electron-impact ion-pair formation from gas-phase CH3OO producing O2⁻ and CH3⁺, parent molecule: methylperoxyl radical / CCSD(T)//ωB97X-D3(BJ) (remark: not checked against measurements) / 0 K thermochemical threshold energy 10.70 eV
gaseous Fe(PF3)4 / PBE0-D3(BJ) / molecular dipole 1.43 D / HOMO level -7.38 eV / computed HOMO–LUMO gap 4.18 eV / zero-point vibrational energy (ZPVE) 112.6 kJ/mol / standard absolute molar entropy, 298 K 628 J/(mol K) / strongest IR band position (harmonic) 904 cm^-1
Al6Re in Cmcm, randomly placed Al atoms on Re sites, 6.1 per 100 lattice sites, or 43% of the Re sites / GGA-PBEsol (remark: the perfect host distorts too) / minimum Re–Re nearest-neighbor distance 4.50 angstrom / closest Re···Al contact 2.50 angstrom / minimum Al–Al nearest-neighbor distance 2.52 angstrom
Ca-doped tetragonal (P42/nmc) ZrO2 with Ca on 6.25% of cation sites and compensating vacancies on 3.12% of O sites, -2% biaxial strain relative to the polar phase's (111) plane, lowest-energy orientation for this phase, one Zr30Ca2O62 SQS cell / r²SCAN (remark: not checked against measurements; the tetragonal cell is distorted, and is tetragonal only on average) / average high-frequency dielectric constant ε∞ 4.93
Si nitride Si-N bond cleavage by NH2O⁻ (Si(OH)3-N(SiH3)2 cluster, aqueous phase), 3 additional explicit water molecules, 1 M etchant, associative mechanism / ωB97M-V/SMD//B3LYP-D4 (remark: this method missed its lab check) / reactant-complex free energy at 25 °C, referenced to the free reactants -29.4 kJ/mol / activation free energy from the separated reactants to the first transition state (Si–O bond formation) at 25 °C 11.4 kJ/mol / G(adduct intermediate) − G(separated reactants) at 25 °C -9.5 kJ/mol / G(TS2) − G(separated reactants) for the Si–N bond-breaking step at 25 °C 41.3 kJ/mol / ΔGPC relative to isolated reactants (T = 25 °C) -39.1 kJ/mol
overlayer of CH3CH(CH3)O on Al-terminated Al3Ti(110), 1.4 nm² surface supercell / RPBE//rev-vdW-DF2 (remark: not checked against measurements; the surface itself rearranges) / adlayer formation energy per adsorbate at 5.7 nm⁻², from CH4(g), H2O(g) and H2(g) 2.66 eV
SiGe (F-43m) with Sb on 3.12% of the Ge sites (7.3×10²⁰ cm⁻³), ordered alloy, periodic array of neutral dopants, at the undoped r2SCAN lattice, no spin-orbit coupling / HSE06 on r2SCAN geometries (remark: this method missed its lab check) / Fermi energy EF above the valence-band maximum (VBM) 1.298 eV / optical (conductivity) effective mass of electrons 0.357 m_e / unscreened plasma energy ħω_p 1.68 eV
sublimation Ga2(C7H17N2)2H4(s) → Ga2(C7H17N2)2H4(g) (C7H17N2 has SMILES CN(C)CC(C)(C)C[NH-]), P21/c phase, molecular solid, 2 formula units in each primitive cell / r2SCAN+rVV10//rev-vdW-DF2 (remark: the same calculation in rev-vdW-DF2 missed its lab check on differences between like compounds) / electronic sublimation energy (no vibrational corrections) 140.2 kJ/mol / estimated sublimation enthalpy ΔH_sub at 298 K (static ΔE_sub − 2RT) 135.3 kJ/mol
the gas-phase dissociative electron attachment e⁻ + ScHCl2 → ScHCl + Cl⁻ / CCSD(T)//ωB97X-D3(BJ) (remark: not checked against measurements) / 0 K thermochemical threshold energy 1.82 eV
clean Si-Co-Si trilayer-terminated CoSi2(111), surface Si atom (bonded to 4 Co and 3 Si, and to Mo of the adsorbate; 1.5 Å below the adsorbate-free surface's top heavy atom) beside intact adsorbed MoO2Cl2, θ = 0.91 nm⁻² / r2SCAN ΔSCF on r2SCAN+rVV10 geometries (remark: its lab check passed, but had no case like this; partly dissociated, with a bond stretched by over 18%) / EB(Si 2p3/2) (EF = 0, calibrated to one experimental line) 99.49 eV / Si 2p3/2 CLS relative to the substrate component 0.10 eV / Si 2p3/2 initial-state shift vs. the substrate line 0.11 eV / screening component of the substrate-referenced silicon 2p3/2 binding-energy shift -0.01 eV
reaction between HCl and Al(OH)2(OAlF(OH)(H2O))(H2O) in water yielding AlFCl(OH)(H2O) and Al(OH)3(H2O), 1 M in pure H2O, no dissociation, no explicit solvent waters / r2SCAN-D4/SMD//B3LYP-D4 (remark: checked against only a few measurements) / ΔG_rxn at 25 °C 7.7 kJ/mol
bare W(110), C atom (in CH3O2S; bonded to 3 H and S) of reacted MeSO3H (split into CH3O2S (on W) and OH (on W)), coverage 0.88 per nm² / r2SCAN on r2SCAN+rVV10 geometries (remark: other products may be lower) / ground-state partial charge on C from Bader analysis -0.20 e / QTAIM charge of C in the presence of the core hole, including the hole's charge -1.16 e / adsorbate Bader electron gain in the core-hole state (overstates charge transfer) 0.66